| Compound | Space group | Case | Functional | Remark | Result |
|---|---|---|---|---|---|
| ZrTa2HfN2 | P4mm | neutral Hf interstitial, 24-atom cell, from the pure elements | r2SCAN | doubtful: it includes the strain energy of another functional's geometry | formation enthalpy 6.29 eV |
| tetragonal SnCuS$_{2}$ | P4mm, No. 99 | two-dimensional structure, 2L | rSCAN | - | computed bandgap 0.00 eV |